First-principles data

With HSE, we obtain for CsNaHg2Br6 (R-3) a calculated bandgap of 3.27 eV.
Calculations on TlFeCrF6 (Cc) with HSE yield a calculated bandgap of 3.33 eV.